{"formula": "Pb2GeSn", "sg": "#160", "xc": "DFT-PBE", "bulk modulus B [GPa]": 33}
{"formula": "Ca3P2", "sg": "P-3m1", "xc": "DFT-HSE06", "computed direct band gap [eV]": 2.663}
{"formula": "Mg2Zn3S3Se2", "sg": "#160", "xc": "DFT-r2SCAN", "remark": "doubtful: it includes the strain energy of another functional's geometry", "formation energy per atom [eV/atom]": -1.16}
{"formula": "FeAsS", "sg": "P21/c", "case": "+2.25% shear strain between [100] and [010]", "xc": "DFT-PBE", "conduction-band effective mass [m₀]": 2.79}
{"formula": "MgZnO2", "sg": "#156", "case": "+3.6% biaxial strain in (0001), no Poisson relaxation", "xc": "PET-OMAD-S (machine-learned potential)", "strain energy [meV atom⁻¹]": 27.37, "average of the two in-plane principal stresses (tension taken as positive) [GPa]": 9.478}
{"formula": "Ti3SnS8", "sg": "#115", "case": "at 5 gigapascals", "xc": "SevenNet-0 (machine-learned potential)", "mean atomic volume [Å^3/atom]": 17.9}
{"formula": "InBeN", "sg": "#64", "xc": "DFT-PBEsol", "formation energy per atom [eV/atom]": -0.41}
{"formula": "VWO5", "sg": "Cc", "xc": "DFT-PBE", "mass density [g/cc]": 6.561, "⟨dNN⟩ [Å]": 1.820, "lattice parameter a [Å]": 12.48, "b [Å]": 4.843, "c [Å]": 5.417, "conventional-cell β [°]": 103.2}
{"formula": "MgZn4O5", "sg": "I-4m2", "case": "at 5 GPa", "xc": "DFT-r2SCAN", "directional harmonic mean hole mass ⟨1/mh*⟩⁻¹ [m₀]": 0.799}
{"formula": "RhNi5Cu2Al8", "sg": "#65", "xc": "DFT-PBE", "remark": "doubtful: it includes the strain energy of another functional's geometry", "formation energy per atom [eV/atom]": -0.58}
{"formula": "GaAlSbAs", "sg": "#160", "xc": "MS2", "directional harmonic mean hole mass ⟨1/mh*⟩⁻¹ [m₀]": 0.151}
{"formula": "AgCuO", "sg": "#67", "case": "+3.6% strain along the [001] axis, no transverse cell relaxation", "xc": "DFT-PBE", "strain energy [meV atom⁻¹]": 1.939}
{"formula": "RuCo", "sg": "#221", "xc": "BLYP", "density of states N(E) averaged over approximately EF ± 0.2 eV [states/eV per atom]": 1.765, "average Fermi velocity [10⁵ m/s]": 3.120, "spin polarisation of the electronic states near the Fermi level [%]": -50.83, "maximum local spin moment [μB]": 1.375}
{"formula": "Sr2PbTiO6", "sg": "#123", "xc": "PW91", "mean atomic volume [Å^3/atom]": 14.1}
{"formula": "RbCl3", "sg": "#139", "xc": "DFT-PBE", "mean atomic volume [Å^3/atom]": 30.3}
{"formula": "cubic diamond (carbon)", "xc": "DFT-PBE", "computed bandgap energy [eV]": 4.16, "measured": "band gap 5.4 eV (diamond, 300 K)"}